| Crystal | Case | Method | Remark | Frozen-atom removal energy (to take neutral F far away with every atom frozen) [eV] |
|---|---|---|---|---|
| chlorine-terminated silicon (100)-(2×1) with singly capped dimer atoms and 6.8 × 10¹⁴ cm⁻² of fluorine in place of chlorine | recoil ejection of F from the surface, kick along the outward normal to the F atom, which has 1 F-Si bond to the surface and is outermost, 1.18 nm² cell at 0 K | PBEsol on r²SCAN geometries | the same calculation in r2SCAN missed its lab check on differences between elements' cohesive energies | 6.09 |